When Pd5Bi (space group Cmme) is calculated with MACE-MPA-0 (machine-learned potential), the G_VRH is 34.98 GPa, the VRH-averaged elastic modulus E is 96.81 GPa, the isotropic Poisson ratio (VRH) is 0.384, the longitudinal sound velocity v_l (polycrystalline) is 3.906 km s⁻¹, the aggregate shear-wave velocity V_S is 1.697 km s⁻¹ and the Debye temperature from elastic constants is 222.4 K.

We ran SevenNet-0 (machine-learned potential) on KB2AsO6 (space group R-3) (on the lattice of KB2SbO6) and found that its G_VRH is 32.69 GPa, its VRH-averaged elastic modulus E is 76.87 GPa, its elastic constant C11 is 172.5 GPa, its elastic constant C12 is 15.32 GPa, its elastic constant C13 is 11.41 GPa and its elastic constant C33 is 32.96 GPa.

When ZrCrAl6 (space group P4/mmm) is calculated with PET-OMat-S (machine-learned potential), the G_VRH is 83.18 GPa, the VRH-averaged elastic modulus E is 196.6 GPa, the elastic constant C11 is 193.2 GPa, the elastic constant C12 is 64.50 GPa, the elastic constant C13 is 50.02 GPa and the elastic constant C33 is 210.6 GPa.

When HfZr2Pt2NiAl3 (space group Ima2) is calculated with SevenNet-l3i5 (machine-learned potential), the G_VRH is 22.38 GPa, the VRH-averaged elastic modulus E is 63.85 GPa, the maximum zone-centre phonon frequency ω_max of the modelled cell is 310.2 cm^-1, the isotropic Poisson ratio (VRH) is 0.427, the longitudinal sound velocity v_l (polycrystalline) is 4.292 km s⁻¹ and the aggregate shear-wave velocity V_S is 1.534 km s⁻¹.

We ran SevenNet-0 (machine-learned potential) on BaNi4O7 (space group P6_3/m) and found that its G_VRH is 26.51 GPa, its VRH-averaged elastic modulus E is 71.10 GPa, its elastic constant C11 is 112.1 GPa, its elastic constant C12 is 71.24 GPa, its elastic constant C13 is 47.53 GPa and its elastic constant C33 is 115.2 GPa.

We ran DFT (PBEsol) on Fe3Pt4Ga (space group Pmmm) and found that its G_VRH is 89.49 GPa, its VRH-averaged elastic modulus E is 236.8 GPa, its isotropic Poisson ratio (VRH) is 0.323, its longitudinal sound velocity v_l (polycrystalline) is 4.715 km s⁻¹, its aggregate shear-wave velocity V_S is 2.409 km s⁻¹ and its Debye temperature from elastic constants is 335.9 K.

When Tl2CdZnF6 (space group Fm-3m) is calculated with AM05, the G_VRH is 21.46 GPa, the VRH-averaged elastic modulus E is 58.42 GPa, the elastic constant C11 is 114.5 GPa, the elastic constant C12 is 47.84 GPa and the elastic constant C44 is 15.87 GPa.

We ran PET-OMat-S (machine-learned potential) on LaYAgAl (space group P4mm) and found that its G_VRH is 21.69 GPa, its VRH-averaged elastic modulus E is 57.32 GPa, its elastic constant C11 is 65.02 GPa, its elastic constant C12 is 42.50 GPa, its elastic constant C13 is 49.51 GPa and its elastic constant C33 is 72.13 GPa.

When Rh7Li (space group Fm-3m) is calculated with GFN1-xTB (tight binding), the G_VRH is 96.96 GPa, the VRH-averaged elastic modulus E is 248.1 GPa, the elastic constant C11 is 278.5 GPa, the elastic constant C12 is 142.1 GPa, the elastic constant C44 is 122.7 GPa and the isotropic Poisson ratio (VRH) is 0.280.

We ran DFT (PBEsol) on ordered CdS0.5Te0.5 (space group Pmc2_1) and found that its G_VRH is 14.76 GPa, its VRH-averaged elastic modulus E is 40.30 GPa, its isotropic Poisson ratio (VRH) is 0.366, its longitudinal sound velocity v_l (polycrystalline) is 3.570 km s⁻¹ and its aggregate shear-wave velocity V_S is 1.643 km s⁻¹.

When Pt2CoNiAl4 (space group P4mm) is calculated with PET-OMat-S (machine-learned potential), the G_VRH is 48.92 GPa, the VRH-averaged elastic modulus E is 134.2 GPa, the elastic constant C11 is 197.8 GPa, the elastic constant C12 is 155.3 GPa, the elastic constant C13 is 162.2 GPa and the elastic constant C33 is 209.4 GPa.

When CsPH (space group P1) is calculated with SevenNet-0 (machine-learned potential) (remark: doubtful: it relaxed to a cell whose proportions differ from the given one's by over 8%), the G_VRH is 4.18 GPa, the VRH-averaged elastic modulus E is 10.90 GPa, the isotropic Poisson ratio (VRH) is 0.305, the longitudinal sound velocity v_l (polycrystalline) is 2.381 km s⁻¹, the aggregate shear-wave velocity V_S is 1.261 km s⁻¹ and the Debye temperature from elastic constants is 128.6 K.

We ran PET-OMat-S (machine-learned potential) on MnAu5 (space group C2/m) and found that its G_VRH is 20.49 GPa, its VRH-averaged elastic modulus E is 58.34 GPa, its isotropic Poisson ratio (VRH) is 0.424, its longitudinal sound velocity v_l (polycrystalline) is 3.066 km s⁻¹, its aggregate shear-wave velocity V_S is 1.116 km s⁻¹ and its Debye temperature from elastic constants is 145.3 K.

When ordered Bi2S0.5Te2.5 (space group Cm) is calculated with MACE-MPA-0+D3(BJ) (machine-learned potential), the G_VRH is 17.15 GPa, the VRH-averaged elastic modulus E is 44.57 GPa and the isotropic Poisson ratio (VRH) is 0.299.

When MgHg3Te4 (space group P-43m) is calculated with BEEF-vdW, the G_VRH is 11.21 GPa, the VRH-averaged elastic modulus E is 29.92 GPa, the elastic constant C11 is 38.95 GPa, the elastic constant C12 is 25.82 GPa, the elastic constant C44 is 16.04 GPa and the isotropic Poisson ratio (VRH) is 0.335.

When LiIrSn2O6 (space group R3) is calculated with r2SCAN meta-GGA, the G_VRH is 73.26 GPa, the VRH-averaged elastic modulus E is 189.1 GPa, the elastic constant C11 is 258.2 GPa, the elastic constant C12 is 110.4 GPa and the elastic constant C13 is 108.2 GPa.

We ran SevenNet-l3i5 (machine-learned potential) on HfTi2V2N5 (space group R3m) and found that its G_VRH is 97.83 GPa, its VRH-averaged elastic modulus E is 263.3 GPa, its elastic constant C11 is 399.0 GPa, its elastic constant C12 is 216.7 GPa, its elastic constant C13 is 229.7 GPa and its elastic constant C33 is 415.4 GPa.

When Fe4Co2PdNi (space group Amm2) is calculated with EAM (force field) (remark: doubtful: it relaxed to a cell whose proportions differ from the given one's by over 8%), the G_VRH is 60.21 GPa, the VRH-averaged elastic modulus E is 161.8 GPa, the isotropic Poisson ratio (VRH) is 0.344, the longitudinal sound velocity v_l (polycrystalline) is 5.344 km s⁻¹, the aggregate shear-wave velocity V_S is 2.607 km s⁻¹ and the Debye temperature from elastic constants is 382.3 K.

We ran PET-OMat-S (machine-learned potential) on PtPdSi2 (space group R3m) and found that its G_VRH is 18.94 GPa, its VRH-averaged elastic modulus E is 54.42 GPa, its energy relative to the Fm-3m phase is -58.37 meV per atom and its isotropic Poisson ratio (VRH) is 0.436.

We ran r2SCAN meta-GGA on InAl2P3 (space group Imm2) and found that its G_VRH is 45.72 GPa, its VRH-averaged elastic modulus E is 115.9 GPa, its isotropic Poisson ratio (VRH) is 0.268, its theoretical Vickers hardness (H_v, empirical model) is 6.904 GPa and its longitudinal sound velocity v_l (polycrystalline) is 6.624 km s⁻¹.

When Ir5NiSe8 (space group F-43m) is calculated with MACE-MPA-0 (machine-learned potential), the G_VRH is 40.53 GPa, the VRH-averaged elastic modulus E is 108.9 GPa, the elastic constant C11 is 173.9 GPa, the elastic constant C12 is 87.68 GPa, the elastic constant C44 is 38.88 GPa and the isotropic Poisson ratio (VRH) is 0.344.

We ran EAM (force field) on Ag3Cu3Al (space group R3m) and found that its G_VRH is 34.64 GPa, its VRH-averaged elastic modulus E is 94.32 GPa, its elastic constant C11 is 175.3 GPa, its elastic constant C12 is 89.14 GPa, its elastic constant C13 is 79.46 GPa and its elastic constant C33 is 173.7 GPa.

We ran MACE-MPA-0 (machine-learned potential) on Sc2PbSb (space group Cmcm) and found that its G_VRH is 28.10 GPa, its VRH-averaged elastic modulus E is 72.77 GPa, its isotropic Poisson ratio (VRH) is 0.295, its longitudinal sound velocity v_l (polycrystalline) is 3.768 km s⁻¹, its aggregate shear-wave velocity V_S is 2.033 km s⁻¹ and its Debye temperature from elastic constants is 229.3 K.

When La2CdZnAs2O2 (space group P-4m2) is calculated with MACE-MPA-0 (machine-learned potential), the G_VRH is 31.87 GPa, the VRH-averaged elastic modulus E is 83.67 GPa, the elastic constant C11 is 149.0 GPa, the elastic constant C12 is 59.27 GPa, the elastic constant C13 is 52.88 GPa and the elastic constant C33 is 79.07 GPa.

When HfTa4Mo (space group Amm2) is calculated with MACE-MPA-0 (machine-learned potential), the G_VRH is 34.51 GPa, the VRH-averaged elastic modulus E is 97.38 GPa, the isotropic Poisson ratio (VRH) is 0.411, the longitudinal sound velocity v_l (polycrystalline) is 3.886 km s⁻¹, the aggregate shear-wave velocity V_S is 1.513 km s⁻¹ and the Debye temperature from elastic constants is 193.7 K.

We ran MACE-MPA-0 (machine-learned potential) on lithium orthoantimonate (space group P-43n) and found that its G_VRH is 15.20 GPa, its VRH-averaged elastic modulus E is 41.41 GPa, its elastic constant C11 is 112.5 GPa, its elastic constant C12 is 19.06 GPa, its elastic constant C44 is 5.45 GPa and its isotropic Poisson ratio (VRH) is 0.362.

When Cs2SnBr4I2 (space group I4/mmm) is calculated with r2SCAN meta-GGA, the G_VRH is 5.86 GPa, the VRH-averaged elastic modulus E is 14.89 GPa, the elastic constant C11 is 18.75 GPa, the elastic constant C12 is 5.08 GPa and the elastic constant C13 is 8.61 GPa.

We ran r2SCAN meta-GGA on LaZrSbO6 (space group P312) and found that its G_VRH is 55.76 GPa, its VRH-averaged elastic modulus E is 147.4 GPa, its elastic constant C11 is 257.5 GPa, its elastic constant C12 is 130.1 GPa and its elastic constant C13 is 95.06 GPa.

When manganese(II) carbodiimide (space group P6_3/mmc) is calculated with PET-OMat-S (machine-learned potential) (remark: not the ground state), the G_VRH is 44.87 GPa, the VRH-averaged elastic modulus E is 119.3 GPa, the elastic constant C11 is 148.2 GPa, the elastic constant C12 is 60.14 GPa, the elastic constant C13 is 96.53 GPa and the elastic constant C33 is 353.7 GPa.

We ran PBEsol+U on manganese hexafluorozirconate (space group R-3) (remark: doubtful: it relaxed to a cell whose proportions differ from the given one's by over 8%) and found that its G_VRH is 22.41 GPa, its VRH-averaged elastic modulus E is 53.28 GPa, its elastic constant C11 is 48.03 GPa, its elastic constant C12 is 2.36 GPa, its elastic constant C13 is 29.33 GPa and its elastic constant C33 is 72.72 GPa.

When Zr3Ti3Sn2Ga (space group P-62m) is calculated with PET-OMat-S (machine-learned potential), the G_VRH is 57.16 GPa, the VRH-averaged elastic modulus E is 145.7 GPa, the elastic constant C11 is 177.4 GPa, the elastic constant C12 is 73.04 GPa, the elastic constant C13 is 81.22 GPa and the elastic constant C33 is 145.3 GPa.

We ran PET-MAD-S 1.6 (machine-learned potential) on Mg4SeSTe2 (space group P1) and found that its G_VRH is 16.19 GPa, its VRH-averaged elastic modulus E is 43.15 GPa, its maximum zone-centre phonon frequency ω_max of the modelled cell is 324.4 cm^-1, its energy relative to the I-4 ordering is 14.47 meV per atom, its isotropic Poisson ratio (VRH) is 0.333 and its longitudinal sound velocity v_l (polycrystalline) is 4.392 km s⁻¹.